Calculated properties

We ran optB86b-vdW on V$_5$Si (space group #65) (remark: doubtful: it includes the strain energy of another functional's geometry) and found that its formation energy is -0.25 eV per atom.

We ran LAK on Sc2SnSb (space group R-3m) (remark: doubtful: it includes the strain energy of another functional's geometry) and found that its formation energy is -0.58 eV per atom.